Calculated properties

With PBEsol on HSE06 geometries, we obtain for the complex formed by a F substitutional on O and a Ga substitutional on Sn in rutile tin(IV) oxide (charge +1, spin 1/2, about Cs symmetry, nucleus: Sn with 6 O at 2.05 to 2.10 Å, 4.71 Å from the atom with the most spin, mean of 2 alike) (remark: the isotropic part lacks core polarization) an isotropic ¹¹⁹Sn hyperfine coupling a of 30.9 MHz and an axial ¹¹⁹Sn hyperfine coupling b (A∥ = a + 2b) of -0.52 MHz. With optB88-vdW//rev-vdW-DF2, we obtain for the surface reaction SiH4(ad) → SiH3(ad) + H(ad) on the Si termination of tetragonal WSi2(112) in the presence of preadsorbed Si (7.2 atoms per nm²) (1.24 nm² surface supercell) (remark: the same calculation in rev-vdW-DF2 missed its lab check on clean surfaces' barriers) an activation barrier from the adsorbed reactant of 0.78 eV, an energy of the transition state relative to the gas-phase reactant of 0.44 eV and an energy of the transition state less that on the clean surface, both relative to the gas of 0.17 eV. With r2SCAN meta-GGA, we obtain for an H atom (neighbours In at 1.92 Å (which has 5 O), In at 2.14 Å (6 O); nearest O at 2.52 and 2.58 Å) at an O vacancy holding one H (charge +1; as H on metal; the missing O was bonded to 3 In and 1 Ga; nearest metals In at 2.1 Å, Ga at 2.2 Å, In at 2.2 Å, In at 2.5 Å and In at 3.4 Å) in amorphous In-Ga oxide (In:Ga = 3:1) (remark: such values missed their lab check, which had only other elements; a learned potential made the glass) a quadrupole coupling C_Q of ²H of 0.029 MHz and a field-gradient asymmetry η of 0.60. Calculations on a Zn atom (bonded to 4 O; 2.42 Å from the defect) at interstitial H (charge +1; as a hydroxyl; nearest metals Ga at 2.4 Å, Zn at 2.4 Å, Zn at 2.5 Å, Zn at 2.9 Å and Zn at 3.0 Å) in a-Ga-Zn-O (cation ratio Ga:Zn = 1:2) with r2SCAN meta-GGA (remark: such values missed their lab check; a learned potential made the glass; includes a lasting rearrangement of the glass) yield a quadrupole coupling C_Q of ⁶⁷Zn of -12.8 MHz and a field-gradient asymmetry η of 0.32. With r2SCAN+rVV10, we obtain for the band of the symmetric C-H stretch of CH2 bonded to C and O (3 modes per cell) at the reacting site after the step O-H* + Si(OEt)4 → O-Si(OEt)3* + EtOH on amorphous InGaZnO4 with 6.9 OH per nm² (1.2 nm² cell) (remark: one small patch, and a learned potential made the glass; the product may have lower forms) a mean length of the stretching bonds of 1.096 Å and a Cartesian force constant between the bond's two atoms (along the bond) of 29.0 eV/Å². Calculations on a Ga atom (bonded to 4 O; 3.90 Å from the defect) at interstitial H (charge -1; as H on metal; nearest metals Ga at 1.7 Å, Ga at 1.8 Å, Ga at 2.8 Å, Ga at 3.0 Å and Ga at 3.6 Å) in a-Ga-Zn-O (cation ratio Ga:Zn = 5:1) with r2SCAN meta-GGA (remark: such values missed their lab check; a learned potential made the glass; usually not the lowest form at this charge; includes a lasting rearrangement of the glass) yield a quadrupole coupling C_Q of ⁷¹Ga of 25.6 MHz and a field-gradient asymmetry η of 0.14. With r2SCAN meta-GGA, we obtain for the complex formed by a Zr substitutional on In and interstitial O in cubic diindium trioxide (charge -1, C1 symmetry, local vibrational mode: the 5th highest of 5, mostly of atoms other than the defect's O) (remark: its lab check passed, but had no case like this; may lie within the host's longitudinal optical band) a harmonic wavenumber of 635 cm-1. Calculations on Al(CH3O)I2(ads) → Al(CH3O)I(ads) + I(ads) on Al-terminated D023-ZrAl3(110) with rev-vdW-DF2 (remark: this method missed its lab check) yield an activation barrier from the adsorbed reactant of 0.05 eV and an energy of the transition state relative to the gas-phase reactant of -3.00 eV. Calculations on the product complex for the gas-phase ligand-exchange reaction NbF5 + GeH4 → NbHF4 + GeH3F (singlet spin state) with ωB97M-V//ωB97X-D3(BJ) (remark: not checked against measurements) yield an enthalpy at 298 K relative to the separated reactants of 57.3 kJ/mol. With r2SCAN meta-GGA, we obtain for an In atom (bonded to 5 O; 3.81 Å from the defect) at an O vacancy holding one H (charge +1; as H on metal; the missing O was bonded to 2 Ga and 1 Zn; nearest metals Ga at 1.7 Å, Zn at 2.2 Å, Ga at 2.9 Å, Ga at 3.0 Å and Zn at 3.3 Å) in amorphous In-Ga-Zn oxide (In:Ga:Zn = 1:2:1) (remark: not checked against measurements; a learned potential made the glass; includes a lasting rearrangement of the glass; without the cell's charged background, about 0.2 eV higher per unit of positive charge; with the core hole its sign may differ) an initial-state In 1s binding-energy shift (relative to its element's mean in the defect-free film) of -0.05 eV and an initial-state In 1s binding-energy shift (relative to the same atom without the defect) of -0.13 eV. Calculations on the complex formed by a Be substitutional on Si and a vanadium substitutional on Si in 4H-carborundum (4H polytype, charge 0, spin 1/2, on the hexagonal site of Si and the quasi-cubic site of Si, about C1 symmetry, nucleus: Be with 3 C at 1.81 to 1.89 Å, part of the defect, 2.26 Å from the atom with the most spin) with HSE06 hybrid DFT yield an isotropic ⁹Be hyperfine coupling a of 4.12 MHz, an axial ⁹Be hyperfine coupling b (A∥ = a + 2b) of -1.59 MHz, a quadrupole coupling eQVzz/h of ⁹Be of 1.50 MHz, a field-gradient asymmetry η of 0.56, a net spin on the atom (in its Voronoi cell) of 0.061 electrons and a net s spin on the atom (in its PAW sphere) of -0.002 electrons. With r2SCAN+rVV10, we obtain for the reaction O-H* + AlHMe2 → O-AlMe2* + H2 (first ligand exchange) on hydroxylated α-Al2O3(0001), with 15.3 bridging OH per nm² (1.37 nm² cell) (remark: not checked against measurements) an adsorption energy before reaction (negative if bound) of -1.92 eV and a reaction energy (from the separated reactants to the separated products, at the best site found) of -2.47 eV.